| crystal | case | theory | remark | log10 of the rate constant of crossing the barrier in s⁻¹ (from the adsorbed state, 300 °C) | log10 of the rate constant of crossing the barrier in s⁻¹ (from the adsorbed state, 400 °C) |
|---|---|---|---|---|---|
| α-cristobalite SiO2(101) with 4.9 single silanols per nm² | reaction Ge-O-H* + InMe3 → Ge-O-InMe2* + CH4 (next cycle's ligand exchange; following O-H* + GeCl4 → O-GeCl3* + HCl and then O-GeCl3* + H2O → O-GeCl2(OH)* + HCl and then O-GeCl2(OH)* + H2O → O-GeCl(OH)2* + HCl and then O-GeCl(OH)2* + H2O → O-Ge(OH)3* + HCl; the grafted Ge is bonded to one O of the surface), 1.63 nm² cell | transition-state theory on rev-vdW-DF2//r2SCAN+rVV10 | r2SCAN+rVV10 missed its lab check on barriers | 8.2 | 8.9 |